First-principles data

With LAK, we obtain for ordered Sr0.5Ca2.5P2 [P-3m1, trigonal] a crystallographic density D_x of 2.46 g/cc.
With r²SCAN, we obtain for ErMo2Al4C [I4/mmm] (remark: 4f moments left out) a magnetization M of 0.00 Bohr magnetons per atom.
Calculations on Bi4O5Se [C2/m, monoclinic] with GGA-PBEsol yield a theoretical lowest direct bandgap of 0.70 eV.
Calculations on Sm2SCl4 [C2/c, monoclinic] with GGA-PBE yield an enthalpy of formation of -2.26 eV atom⁻¹.